Calculated properties

crystal & space group & case & functional & remark & result & lab value \\
\hline
Si-I & - & substitutional O atom, N↑ − N↓ equivalent to 1 μB at q = +1 and 0 μB at q = 0 & r2SCAN & it has rearranged away from the named sites; one charge would lose its carrier to a band; this method missed its lab check & E(+/0) - E_VBM -0.10 eV; E_CBM - E(+/0) 0.87 eV & Si (Fd-3m): defect level below the conduction band = 0.03 eV (for O, donor), defect level below the conduction band = 0.16 eV (for O, donor, one of two levels) \\
3C-GaP & - & interstitial P, total magnetization (μB): 0 for q = +1, 1 for q = 0, metastable minimum for q = +1 & HISS & this method missed its lab check & E(+/0) - E_VBM 0.56 eV; E_CBM - E(+/0) 1.99 eV & - \\
α-quartz GeO2 & - & interstitial Pt atom & G0W0@r2SCAN + r2SCAN relaxation energies & a lower state may be missing; spin-orbit coupling matters here, and is left out; less sure for a partly filled d or f shell; an unsure finite-size correction; the host's gap may be too narrow; not converged with the cell's size; not checked against measurements & E(3+/2+) - E_VBM 1.27 eV & - \\
Al1 As8 Ga7 & F-43m, No. 216 & F-for-As substitution, ordered alloy, 16e site, 1 Al + 3 Ga neighbours at a mean 2.45 Å & r2SCAN with HSE06 band edges & spin-orbit coupling matters here, and is left out & E(2+/0) - E_VBM 0.56 eV; E_CBM - E(2+/0) 0.92 eV & - \\
extra Ni atom in porous organosilicate glass (SiCOH) with two methyl groups to three Si & - & mean of per-cell minimum-energy sites & DD-PBE0 on r2SCAN geometries & not checked against measurements; the glass is a bond-switching model & E(2+/+) - E_VBM 4.30 eV; E(+/−) - E_VBM 7.45 eV & - \\
MgO & Fm-3m & Sn on Mg's site, net spin 0 μB at charge +2 and 1 μB at charge +1 & HISS & one charge is never the lowest (negative U); this method missed its lab check & E(2+/+) - E_VBM 5.57 eV; E_CBM - E(2+/+) 2.24 eV & - \\
HfSiO4 & I41/amd & Fe on Si's site & HSE06 & less sure for a partly filled d or f shell; a charge may not be stable; the host's gap may be too narrow; this method missed its lab check & E(2+/+) - E_VBM 0.10 eV; E_CBM - E(2+/+) 7.15 eV & - \\
alpha-Si3N4 & P31c & Ce on Si's site, on the 6c site with 4 N neighbours at a mean 1.74 Å & r2SCAN with HSE06 band edges & less sure for a partly filled d or f shell; the host's gap may be too narrow; not checked against measurements & E(+/0) - E_VBM 1.39 eV; E_CBM - E(+/0) 4.74 eV & - \\
m-ZrO2 & - & vanadium-for-Zr substitution, N↑ − N↓ equivalent to 0 μB at q = +1 and 1 μB at q = 0 & DD-r2SCAN & - & E(+/0) - E_VBM 2.02 eV; E_CBM - E(+/0) 3.99 eV & - \\
monoclinic HfO2 & P21/c & La on Hf's site next to Zr on Hf's site, net spin 2 μB at charge +1 and 1 μB at charge 0 & HISS & the host itself traps this carrier about as well; this method missed its lab check & E(+/0) - E_VBM 0.70 eV; E_CBM - E(+/0) 5.87 eV & - \\
ZrSiO4 & I41/amd & interstitial As & G0W0@r2SCAN + r2SCAN relaxation energies & a lower state may be missing; an unsure finite-size correction; the host's gap may be too narrow; the guest may have taken a host atom's site; not converged with the cell's size; not checked against measurements & E(3+/+) - E_VBM 3.97 eV & - \\
diamond-cubic Ge & - & pair made of a substitutional Al atom and a substitutional S atom, N↑ − N↓ equivalent to 1 μB at q = 0 and 0 μB at q = -1 & HSE06 & it has rearranged away from the named sites & E(0/−) - E_VBM 0.61 eV; E_CBM - E(0/−) 0.18 eV & - \\
zinc-blende GaSb & F-43m & vanadium (V, which isn't a vacancy) on Ga's site, in its lowest form at each charge & r2SCAN & one charge would lose its carrier to a band; not checked against measurements & E(0/−) - E_VBM 0.57 eV; pressure dependence of the (0/-1) level above E_V, d(E_T − E_V)/dP 7 meV/GPa; d[E_C − ε(0/-1)]/dP 134 meV/GPa & - \\
CO on S's site in free-standing monolayer 1T-SnS2 & - & - & HSE06 & the defect holds the carrier little better than the perfect sheet does; the same atoms are lower as another defect; a charge is only barely stable; such values missed their lab check & E(2+/+) - E_VBM 0.26 eV; E_CBM - E(2+/+) 2.26 eV; Fermi-level position of the +2/+1 charge-state transition, with the vacuum level as zero -7.18 eV & - \\
corundum (Al2O3) & - & interstitial Fe atom, N↑ − N↓ equivalent to 3 μB at q = +1 and 2 μB at q = 0 & DD-r2SCAN & - & E(+/0) - E_VBM 8.26 eV; E_CBM - E(+/0) 1.89 eV & - \\
4H-SiC & - & pair made of an Al-for-Si substitution and a vanadium-for-Si substitution, most favourable atomic arrangement for each defect charge & r2SCAN & not checked against measurements & E(0/−) - E_VBM 1.43 eV; pressure dependence of the (0/-1) level above E_V, d(E_T − E_V)/dP 12 meV/GPa; d[E_C − ε(0/-1)]/dP -10 meV/GPa & - \\
wurtzite CdSe & - & Pb-for-Cd substitution & HSE06 & spin-orbit coupling matters here, and is left out & E(+/0) - E_VBM 0.67 eV; E_CBM - E(+/0) 0.91 eV & - \\
rhombohedral perovskite LaAlO3 & - & interstitial Ni atom & HSE06 & a lower state may be missing; less sure for a partly filled d or f shell; r2SCAN misplaces the host's 4f levels; the host's gap may be too narrow; this method missed its lab check & E(2+/+) - E_VBM 2.43 eV; E_CBM - E(2+/+) 3.05 eV; E(+/0) - E_VBM 4.90 eV; E_CBM - E(+/0) 0.58 eV & - \\
interstitial Ni in amorphous AlN & - & mean of per-cell minimum-energy sites & DD-PBE0 on r2SCAN geometries & not checked against measurements; a learned potential made the glass; charge or spin leaves the guest in some cells & E(3+/2+) - E_VBM 0.18 eV; E(0/−) - E_VBM 3.25 eV & - \\
rhombohedral Bi2Te3 & R-3m, No. 166 & interstitial K atom & DD-RSH-CAM + a hydrogenic model with r2SCAN's band mass & a lower state may be missing; spin-orbit coupling matters here, and is left out; this method missed its lab check & E(+/0) - E_VBM 0.70 eV; E_CBM - E(+/0) 0.00 eV & - \\
Mg1 Se8 Zn7 & F-43m, No. 216 & interstitial Au atom, ordered phase of the alloy & r2SCAN with HSE06 band edges & a lower state may be missing; spin-orbit coupling matters here, and is left out; less sure for a partly filled d or f shell; a charge may not be stable; the host's gap may be too narrow & E(+/0) - E_VBM 2.37 eV; E_CBM - E(+/0) 0.12 eV; E(0/−) - E_VBM 2.41 eV; E_CBM - E(0/−) 0.09 eV & - \\
Hf1 O4 Zr1 & Pc, No. 7 & pair made of a Mg-for-Hf substitution and an O vacancy defect, alloy with ordered site occupancies, energetically preferred defect structure taken separately for each charge & HSE06 & its two charges lie on unlike sites or axes; not checked against measurements & E(−/2−) - E_VBM 4.53 eV; pressure dependence of the (-1/-2) level above E_V, d(E_T − E_V)/dP -9 meV/GPa; d[E_C − ε(-1/-2)]/dP 20 meV/GPa & - \\
cubic Sc2O3 & Ia-3, No. 206 & interstitial Ag atom & G0W0@r2SCAN + r2SCAN relaxation energies & a lower state may be missing; less sure for a partly filled d or f shell; the host's gap may be too narrow; not converged with the cell's size; not checked against measurements & E(2+/+) - E_VBM 1.06 eV & - \\
galena (PbS) & Fm-3m, No. 225 & interstitial Mo atom & HSE06 & a lower state may be missing; spin-orbit coupling matters here, and is left out; less sure for a partly filled d or f shell; a charge may not be stable; this method missed its lab check & E(3+/2+) - E_VBM 0.67 eV; E_CBM - E(3+/2+) 0.14 eV; E(2+/+) - E_VBM 0.73 eV; E_CBM - E(2+/+) 0.07 eV & - \\
h-BN & - & C-for-B substitution, N↑ − N↓ equivalent to 1 μB at q = 0 and 0 μB at q = -1 & HSE06 & - & E(0/−) - E_VBM 5.38 eV; E_CBM - E(0/−) 0.16 eV & - \\
zinc-blende GaAs & F-43m & interstitial Ir, in its lowest form at each charge & DD-r2SCAN & the spin is unsure & E(+/0) - E_VBM 0.46 eV; pressure dependence of the (+1/0) level above E_V, d(E_T − E_V)/dP -7 meV/GPa; d[E_C − ε(+1/0)]/dP 121 meV/GPa & - \\
zincblende InSb & F-43m, No. 216 & I-for-Sb substitution & r2SCAN+rVV10 with HSE06 band edges + a hydrogenic model with r2SCAN's band mass & an unsure finite-size correction; spin-orbit coupling matters here, and is left out; this method missed its lab check & E(2+/+) - E_VBM 0.35 eV; E_CBM - E(2+/+) 0.01 eV; E(+/0) - E_VBM 0.36 eV; E_CBM - E(+/0) 0.00 eV & - \\
C1 N4 Si2 & Aea2, No. 41 & Mg-for-C substitution & DD-RSH-CAM & - & E(3+/2+) - E_VBM 2.63 eV; E_CBM - E(3+/2+) 4.83 eV; E(−/2−) - E_VBM 4.44 eV; E_CBM - E(−/2−) 3.02 eV & - \\
GaAl3P4 & P-43m & Zr on Ga's site, an ordered alloy & r2SCAN with HSE06 band edges + a polaron self-interaction correction & less sure for a partly filled d or f shell; this method missed its lab check & E(+/0) - E_VBM 1.63 eV; E_CBM - E(+/0) 0.68 eV & - \\
GaAlSb2 & P-4m2 & Mg on Ga's site, an ordered alloy & r2SCAN+rVV10 with HSE06 band edges + a hydrogenic model with r2SCAN's band mass & spin-orbit coupling matters here, and is left out; this method missed its lab check & E(0/−) - E_VBM 0.02 eV; E_CBM - E(0/−) 1.07 eV & - \\
C-type Y2O3 & - & Ti-for-Y substitution, at the Y site with 6 O neighbors (average distance 2.28 Å), spin moment 0 μB in the +1 charge state and 1 μB in the 0 charge state & DD-r2SCAN & - & E(+/0) - E_VBM 4.16 eV; E_CBM - E(+/0) 2.66 eV & - \\
interstitial Co in amorphous Ta2O5 & - & mean of per-cell minimum-energy sites & HSE06 on r2SCAN geometries & not checked against measurements; a learned potential made the glass & E(3+/2+) - E_VBM 1.20 eV; E(2+/+) - E_VBM 4.07 eV & - \\